At the DFT-r2SCAN level, a monoclinic Cu$_{2}$CdSnSe$_{3}$S(0 1 0) slab [Cm] (outermost layer Cu$_{2}$Se$_{2}$, subsurface CdSnSeS and, on the other side, outermost layer CdSnSeS, subsurface Cu$_{2}$Se$_{2}$) shows an avg. surface energy γ$_{s}$ of 0.46 J m-2 and a directionally averaged mean tensile surface stress f of 0.6 N/m. At the DFT-r2SCAN level, a trigonal Ba$_{6}$NiPd(0001) slab [P-31c] (outermost layer 3 Ba, subsurface Ni and, on the other side, outermost layer Pd, subsurface 3 Ba) shows an avg. surface energy γ$_{s}$ of 0.47 J m-2 and a directionally averaged mean tensile surface stress f of -0.2 N/m.